DFT results

tetragonal Ti2MoAl (P4/mmm) by OFR2 -> calculated band gap 0.00 eV